Simulation summary

| Formula | Case | Method | Remark | Result |
|---|---|---|---|---|
| GaAs (F-43m) with Ca on 1.56% of the Ga sites (3.4×10²⁰ cm⁻³) | periodic array of neutral dopants, at the undoped r2SCAN lattice, no spin-orbit coupling | r²SCAN | the same calculation in HSE06 missed its lab check | calculated bandgap shift of the undoped host with the same number of holes and a uniform compensating background 0.003 eV; blue shift of the absorption edge of the undoped host at the same hole concentration in jellium 0.287 eV; optical effective mass for the same hole doping modelled by a uniform neutralising background instead of dopants 0.397 m_e; unscreened plasma energy of the undoped host at the same hole concentration with a jellium background 1.09 eV |
| AlAs (F-43m) with Te on 6.25% of the As sites (1.4×10²¹ cm⁻³) | periodic array of neutral dopants, at the undoped r2SCAN lattice, no spin-orbit coupling | LAK on r²SCAN geometries | the same calculation in HSE06 missed its lab check | calculated electron-induced band gap change in the pristine host (jellium model, equal carrier density) -0.010 eV; optical mass m_opt with the donors replaced by host atoms and jellium at the same free-electron count 0.461 m_e; unscreened Drude plasma energy with the dopants replaced by jellium at the same free-electron density 2.02 eV |
| SiGe:Zn (F-43m, N_Zn = 3.7×10²⁰ cm⁻³, 1.56% of Ge sites) | neutral dopants arranged periodically in an ordered alloy, fixed undoped r2SCAN cell, without spin-orbit interaction | r²SCAN | the same calculation in HSE06 missed its lab check | calculated bandgap shift of the undoped host with the same number of holes and a uniform compensating background 0.016 eV; optical effective mass for the same hole doping modelled by a uniform neutralising background instead of dopants 0.318 m_e; unscreened plasma energy of the undoped host at the same hole concentration with a jellium background 1.78 eV |